First-principles data

| Formula | Space group | Case | Theory | Remark | Ionization energy [eV] |
|---|---|---|---|---|---|
| SrN6 | Fddd | (010) surface plane, 5.7 Å thick | TPSS | - | 5.82 |
| ZrSnS4 | C2/c | 2D sheet, thickness of 2 layers | rev-vdW-DF2 | - | 6.86 |
| Mo2SSe2Te | - | sheet | DFT-PBEsol | doubtful | 4.97 |
| Pt3TeS2Se3 | Cm | 2D sheet, thickness of 2 layers | r2SCAN+D3(BJ) | doubtful | 4.98 |
| BeTlCl3 | C2/m | (110) surface plane, 13.6 Å thick | r2SCAN+rVV10 | - | 7.11 |
| BaCu2HfSe4 | I222 | (001) surface plane, 12.7 Å thick | DFT-PBEsol | - | 5.20 |
| AgBi2Se3Cl | P21/m | (010) surface plane, 8.2 Å thick | DFT (LDA) | - | 5.34 |
| SrPb2F6 | Immm | (001) surface plane, 18.6 Å thick | r2SCAN+rVV10+SOC | - | 6.50 |
| ScSbSe2Te | - | neutral Se vacancy (next to 2 Sb and 1 Sc) in a sheet, 30-atom simulation cell | DFT-PBEsol | doubtful | 4.38 |
| Cs2Te3 | Immm | (100) surface, 8.8 Å film | DFT-HSE06 | - | 3.77 |
| Fr2PtH2 | I4/mmm | (100) surface plane, 4.4 Å thick | HISS | - | 2.90 |
| CoC4N2H4Cl2 | - | 2D sheet | r2SCAN+rVV10 | doubtful: the run may have ended in a false, metastable or unconverged electronic or spin state | 4.88 |